First-principles data

LAK on r2SCAN geometries predicts that a Ga atom (bonded to 4 O; 2.42 Å from the defect) at interstitial H (charge -1; as a hydroxyl; nearest metals Ga at 2.3 Å, Ga at 2.4 Å, Ga at 2.6 Å, Zn at 2.7 Å and Ga at 3.1 Å) in a-GaZnO (Ga:Zn = 5:1) (remark: such values missed their lab check; a learned potential made the glass; metals trap two of the electrons) has a quadrupole interaction constant C_Q of the ⁷¹Ga nucleus of 9.1 MHz.
LAK on r2SCAN geometries predicts that a Ga atom (bonded to 4 O; 3.62 Å from the defect) at an O vacancy holding one H (charge +1; as H on metal; the missing O was bonded to 3 Ga; nearest metals Ga at 1.7 Å, Ga at 2.1 Å, Ga at 3.0 Å, Ga at 3.0 Å and Zn at 3.1 Å) in a-GaZnO (Ga:Zn = 2:1) (remark: such values missed their lab check; a learned potential made the glass) has a quadrupole interaction constant C_Q of the ⁷¹Ga nucleus of -10.1 MHz.
r2SCAN meta-GGA gives a Ga atom (bonded to 5 O; 3.57 Å from the defect) at interstitial H (charge +1; as a hydroxyl; nearest metals Ga at 2.5 Å, In at 2.6 Å, Ga at 2.6 Å, Ga at 2.7 Å and In at 2.8 Å) in a-InGaO (In:Ga = 1:5) (remark: such values missed their lab check; a learned potential made the glass) a quadrupole interaction constant C_Q of the ⁷¹Ga nucleus of 14.3 MHz and an asymmetry parameter of the nuclear quadrupole interaction of 0.42.
LAK on r2SCAN geometries gives a Ga atom (bonded to 5 O at 1.86 to 2.09 Å) in In-Ga-Zn oxide (amorphous, 1:4:1 metal atomic ratio) (melt-quench model no. 8, without defects) (remark: such values missed their lab check; a learned potential made the glass) a quadrupole interaction constant C_Q of the ⁷¹Ga nucleus of 14.6 MHz.